Computed values

## ordered Sn₀.₅Ge₁.₅SiN₄ (#6), +0.8% biaxial strain in the (001) plane
CHGNet 0.3.0 (machine-learned potential) results
energy difference ΔE with respect to the unstrained lattice: 1.090 meV per atom
average in-plane normal stress (+ tensile, − compressive): 1.648 GPa

## TiNb3Co4 (P4/mmm), +2% biaxial strain in the (001) plane, other dimensions held
MACE-MPA-0 (machine-learned potential) results
remark: doubtful: it relaxed to a cell whose proportions differ from the given one's by over 8%
energy difference ΔE with respect to the unstrained lattice: 15.60 meV per atom
average in-plane normal stress (+ tensile, − compressive): 8.502 GPa

## 2H-copper aluminum oxide (#194), -3% uniaxial strain along [0001]
CHGNet 0.3.0 (machine-learned potential) results
energy difference ΔE with respect to the unstrained lattice: 11.99 meV per atom
uniaxial stress (tension positive): -12.76 GPa

## strontium hexaboride (#221), -2.4% uniaxial strain along [110]
AM05 results
energy difference ΔE with respect to the unstrained lattice: 4.121 meV per atom
uniaxial stress (tension positive): -5.310 GPa

## Cu₃Ag₃Sn₂ (#99), -3% biaxial strain in the (001) plane
MACE-MPA-0 (machine-learned potential) results
energy difference ΔE with respect to the unstrained lattice: 4.596 meV per atom
average in-plane normal stress (+ tensile, − compressive): -1.282 GPa

## Pb3HfZr2O9 (P3m1), +3% biaxial strain in the (0001) plane
PBEsol results
energy difference ΔE with respect to the unstrained lattice: 20.52 meV per atom
average in-plane normal stress (+ tensile, − compressive): 7.699 GPa

## HfSnO4 (Cmmm), +0.8% biaxial strain in the (010) plane
PBEsol results
energy difference ΔE with respect to the unstrained lattice: 2.474 meV per atom
average in-plane normal stress (+ tensile, − compressive): 4.323 GPa

## GeBrI, sheet, +1.5% biaxial strain in its plane
r2SCAN results
energy difference ΔE with respect to the unstrained lattice: 2.229 meV per atom
average in-plane stress (tensile positive): 0.485 N/m

## SnPtS₂Se₂ (#6), +1.5% biaxial strain in the (001) plane
PET-OMAD-S+D3(BJ) (machine-learned potential) results
remark: doubtful: it relaxed to a cell whose proportions differ from the given one's by over 8%
energy difference ΔE with respect to the unstrained lattice: 4.017 meV per atom
average in-plane normal stress (+ tensile, − compressive): 2.141 GPa

## anatase titanium dioxide, +1% biaxial strain in the (001) plane
r2SCAN results
energy difference ΔE with respect to the unstrained lattice: 2.145 meV per atom
average in-plane normal stress (+ tensile, − compressive): 3.030 GPa

## Cu₂HgSiSe₄ (#82), -2.4% biaxial strain in the (001) plane
PBE results
energy difference ΔE with respect to the unstrained lattice: 5.771 meV per atom

## MgZn₂O₃ (#156), -1.2% biaxial strain in the (0001) plane
PET-MAD-S 1.6 (machine-learned potential) results
energy difference ΔE with respect to the unstrained lattice: 2.387 meV per atom
average in-plane normal stress (+ tensile, − compressive): -2.726 GPa

## ordered KTa₀.₅Nb₀.₅O₃ (#123), +5.4% shear strain between [001] and [100]
PBEsol results
energy difference ΔE with respect to the unstrained lattice: 11.30 meV per atom
shear stress: 5.284 GPa

## GeSb₂SeTe₃, ultrathin sheet, +2% biaxial strain in its plane
PBEsol results
energy difference ΔE with respect to the unstrained lattice: 5.761 meV per atom
average in-plane stress (tensile positive): 2.150 N/m

## CuZr (#63), +3% uniaxial strain along [001]
MEAM (force field) results
remark: doubtful: it relaxed to a cell whose proportions differ from the given one's by over 8%
energy difference ΔE with respect to the unstrained lattice: 3.847 meV per atom
uniaxial stress (tension positive): 2.409 GPa

## W₃Re (#71), +1.6% uniaxial strain along [010], other dimensions held
EAM (force field) results
energy difference ΔE with respect to the unstrained lattice: 6.381 meV per atom
uniaxial stress (tension positive): 8.214 GPa

## FePt₂Ni (#123), -1.2% uniaxial strain along [001]
MACE-MPA-0 (machine-learned potential) results
energy difference ΔE with respect to the unstrained lattice: 0.699 meV per atom
uniaxial stress (tension positive): -1.290 GPa

## potassium niobate (#99), -2.25% uniaxial strain along [110], other dimensions held
PBEsol results
energy difference ΔE with respect to the unstrained lattice: 6.760 meV per atom
uniaxial stress (tension positive): -7.689 GPa

## antimony sulfobromide (#62), +2% biaxial strain in the (010) plane
PET-OMAD-S+D3(BJ) (machine-learned potential) results
energy difference ΔE with respect to the unstrained lattice: 3.136 meV per atom
average in-plane normal stress (+ tensile, − compressive): 1.005 GPa

## WSiC₂ (#156), -2.4% biaxial strain in the (0001) plane
SevenNet-l3i5 (machine-learned potential) results
energy difference ΔE with respect to the unstrained lattice: 19.20 meV per atom
average in-plane normal stress (+ tensile, − compressive): -10.40 GPa

## CoAgCu3 (Imm2), -0.5% uniaxial strain along [010]
EAM (force field) results
remark: doubtful: it relaxed to a cell whose proportions differ from the given one's by over 8%
energy difference ΔE with respect to the unstrained lattice: 0.026 meV per atom
uniaxial stress (tension positive): -0.125 GPa

## AlCl3 (C2/m), +0.5% uniaxial strain along [010]
PBEsol+D3 results
energy difference ΔE with respect to the unstrained lattice: 0.119 meV per atom
uniaxial stress (tension positive): 0.361 GPa

## gamma-indium sulfide (#164), +2% biaxial strain in the (0001) plane
PET-OMat-S+D3(BJ) (machine-learned potential) results
energy difference ΔE with respect to the unstrained lattice: 7.430 meV per atom
average in-plane normal stress (+ tensile, − compressive): 2.579 GPa

## ordered AlIn₀.₅Ga₀.₅O₃ (#164), +1.5% uniaxial strain along [0001]
CHGNet 0.3.0 (machine-learned potential) results
energy difference ΔE with respect to the unstrained lattice: 1.863 meV per atom
uniaxial stress (tension positive): 3.501 GPa

## LiMnVF6 (P42nm), -2.25% biaxial strain in the (110) plane, other dimensions held
PET-OMat-S (machine-learned potential) results
energy difference ΔE with respect to the unstrained lattice: 6.995 meV per atom
average in-plane normal stress (+ tensile, − compressive): -4.306 GPa

## MgCdPI (#156), +1% biaxial strain in the (0001) plane
PET-OMAD-S+D3(BJ) (machine-learned potential) results
energy difference ΔE with respect to the unstrained lattice: 1.949 meV per atom
average in-plane normal stress (+ tensile, − compressive): 0.985 GPa

## InGa2As3 (I-4m2), -1.6% biaxial strain in the (001) plane
RPBE results
energy difference ΔE with respect to the unstrained lattice: 4.028 meV per atom
average in-plane normal stress (+ tensile, − compressive): -1.465 GPa

## ZrSn₃S₈ (#12), +1% uniaxial strain along [010], other dimensions held
optB88-vdW results
energy difference ΔE with respect to the unstrained lattice: 0.888 meV per atom
uniaxial stress (tension positive): 1.189 GPa

## ordered Zr₀.₂₅Ti₀.₇₅O₂ (#115), +3% uniaxial strain along [001], other dimensions held
PET-MAD-S 1.6 (machine-learned potential) results
energy difference ΔE with respect to the unstrained lattice: 6.745 meV per atom
uniaxial stress (tension positive): 5.942 GPa

## Ga3As2Sb (Cm), +0.8% uniaxial strain along [001]
PET-OMat-S (machine-learned potential) results
energy difference ΔE with respect to the unstrained lattice: 0.411 meV per atom
uniaxial stress (tension positive): 0.661 GPa

## WOSe (#187), -1.5% uniaxial strain along [0001]
rev-vdW-DF2 results
energy difference ΔE with respect to the unstrained lattice: 0.728 meV per atom
uniaxial stress (tension positive): -0.801 GPa

## Cs₂TlBiBr₆ (#225), -0.75% biaxial strain in the (001) plane
SevenNet-l3i5+D3(BJ) (machine-learned potential) results
energy difference ΔE with respect to the unstrained lattice: 0.646 meV per atom
average in-plane normal stress (+ tensile, − compressive): -0.341 GPa